Task: estimate the r2SCAN+D3(BJ) result for PbH3BrClF [Pnma, No. 62] (cell parameters taken from SnH3BrClF).
Answer: effective mass of electrons 1.73 m0

Q: What does DFT (PBEsol) give for barium chromate(VI) [I41/a, No. 88] (-1.5% [100] uniaxial strain, lateral dimensions fixed)?
A: The effective mass of electrons is 3.40 m0.

Task: estimate the rSCAN result for BiSr2SbO6 [R-3, No. 148].
Answer: effective mass of electrons 0.46 m0

Task: estimate the DFT (r2SCAN) result for AgBC4PN3 [R3m, No. 160] (under uniaxial strain of -2.4% in the [11-20] direction) (remark: doubtful).
Answer: effective mass of electrons 3.36 m0

Task: estimate the rev-vdW-DF2 result for VNbCu2O6 [R3, No. 146].
Answer: effective mass of electrons 2.07 m0

Q: What does DFT (PBEsol) give for Zr2SrBaO6 [Amm2, No. 38] (+2% equibiaxial strain in (100), other strain components zero) (remark: doubtful: the result may have an error that comes from the set-up or the analysis)?
A: The effective mass of electrons is 0.60 m0.

Task: estimate the TASK result for BaLuTe2H [P4/mmm].
Answer: effective mass of electrons 0.28 m0

Task: estimate the rev-vdW-DF2 result for C10HgMn2O10 [P-1, No. 2] (at 1.5 GPa) (remark: doubtful).
Answer: effective mass of electrons 2.48 m0

Task: estimate the HLE17 result for MoAu2O4 [Fd-3m, No. 227] (remark: doubtful).
Answer: effective mass of electrons 4.32 m0

Task: estimate the MS0 result for Cd6Cs3Rb3AsP5 [P31m, No. 157].
Answer: effective mass of electrons 0.06 m0

Task: estimate the PBEsol+D3 result for carbon diselenide [P42/mnm, No. 136].
Answer: effective mass of electrons 0.76 m0

Task: estimate the r2SCAN+D3(BJ)-ATM result for C9H6FNO3Se [P-1] (remark: doubtful).
Answer: effective mass of electrons 3.11 m0

Q: What does DFT (r2SCAN) give for lithium niobite (LiNbO2)?
A: The effective mass of electrons is 1.66 m0.

Q: What does DFT (r2SCAN) give for W2Ca6N6O [R-3, No. 148] (at 6 GPa)?
A: The effective mass of electrons is 1.45 m0.

Task: estimate the r2SCAN+D3(BJ) result for SbAs3Se6 [P21/m] (-1.6% uniaxial strain along [100]).
Answer: effective mass of electrons 0.25 m0

Q: What does DFT (r2SCAN) give for PdBaO3 [P63/mmc, No. 194]?
A: The effective mass of electrons is 1.06 m0.

Task: estimate the DFT (r2SCAN) result for cubic perovskite PbSnO3 [Pm-3m].
Answer: effective mass of electrons 0.27 m0

Q: What does rev-vdW-DF2 give for ZnPb2O2Cl2 [C2/m, No. 12]?
A: The effective mass of electrons is 0.47 m0.

Task: estimate the hybrid DFT (HSE06) result for CaBi2TiO6 [R3] (at 8 GPa).
Answer: effective mass of electrons 0.92 m0

Task: estimate the PBEsol+D3(BJ) result for Ne [Im-3m].
Answer: effective mass of electrons 0.80 m0
Experimentally, Ne (solid, Fm-3m) has an electron mass of 0.5 m_e (from Wannier series of Xe impurity, impurity exciton spectra).

Task: estimate the DFT (r2SCAN) result for Pb5SrTe6 [C2/m, No. 12].
Answer: effective mass of electrons 0.18 m0

Task: estimate the r2SCAN+D3(BJ)+SOC result for C6H3Br3 [C2/c, No. 15] (remark: doubtful).
Answer: effective mass of electrons 1.29 m0

Task: estimate the r2SCAN+D3(BJ) result for CoAgCl3 [Cmc21, No. 36] (remark: doubtful).
Answer: effective mass of electrons 3.36 m0

Task: estimate the DFT (r2SCAN) result for AlInGe2O7 [C2/m, No. 12].
Answer: effective mass of electrons 0.32 m0